Computed values

Ca2Sb2O7(011) slab (Imma, No. 74) by r²SCAN (remark: may be polar) → surface energy σ 1.68 J m⁻²
HfGe7Si4Se24 (P1), (011) surface by r²SCAN+rVV10 → surface energy σ 0.55 J m⁻²
Ge7Si9 (P1), (1-10) surface by r²SCAN (remark: may be polar) → surface energy σ 1.42 J m⁻²
Hf2Zr4C4O3(001) slab (P2_1/m, No. 11) by GGA-PBEsol → surface energy σ 0.24 J m⁻²
La2InAlO6(112) slab (P2_1/c, No. 14) by r²SCAN (remark: perhaps lowered by a distortion) → surface energy σ 1.20 J m⁻²
SiTe2 (I-42d), (110) surface by r²SCAN+rVV10 → surface energy σ 0.54 J m⁻²
KBaHfWO6(211) slab (F-43m, No. 216) by r²SCAN → surface energy σ 1.42 J m⁻²
Ca3CdF8 (Pm-3m), (111) surface by r²SCAN → surface energy σ 0.49 J m⁻²
LiRh2O4(001) slab (P2/m, No. 10) by r²SCAN → surface energy σ 0.37 J m⁻²
Na3LuF6(111) slab (Ia-3, No. 206) by r²SCAN → surface energy σ 0.42 J m⁻²
TiMnCo(001) slab (Cmcm, No. 63) by r²SCAN → surface energy σ 2.37 J m⁻²
Zn3Si5C2N6(111) slab (I-43m, No. 217) by r²SCAN (remark: may be polar) → surface energy σ 2.94 J m⁻²